Simulation summary

Calculations on PdBe₃Te₄ (space group P4₂/mmc) (temperature: 300) with Boltzmann equation in r2SCAN+rVV10 yield an orientation-averaged phonon thermal conductivity at 300 K from r²SCAN Boltzmann transport calculations of 21.37 W/mK, a lattice thermal conductivity along the least conductive direction at 300 K (dispersion-corrected r2SCAN) of 7.32 W/mK, a lattice thermal conductivity anisotropy κ_max/κ_min at 300 K (dispersion-corrected r2SCAN) of 3.9, a mode-averaged phonon linewidth normalized by frequency at 300 K in r2SCAN with van der Waals corrections of 0.3 % and a fraction of the phonon thermal conductivity carried by interband tunneling at 300 K (r2SCAN BTE) of 0.67 %.
Calculations on rhodium monotelluride (space group P4/nmm) with vdW-DF-cx yield a net spin moment of 0.00 μ_B/atom.